Calculated properties

r2SCAN+rVV10 predicts that τ-AlMn (P4/mmm) (+0.5% uniaxial strain parallel to [100]) has a magnetization M of 1.34 μ_B/atom. PBEsol predicts that tetragonal Fe4V (I4/mmm) (remark: doubtful) has a magnetization M of 1.50 μ_B/atom. HSE06+D3(BJ) gives trigonal SnVS2Se2 (P-3m1) ((0001) biaxial strain, ε = -2%) a magnetization M of 0.17 μ_B/atom. PBEsol+SOC predicts that rhombohedral Ir3CoW2 (R-3m) (remark: not the ground state) has a magnetization M of 0.18 μ_B/atom.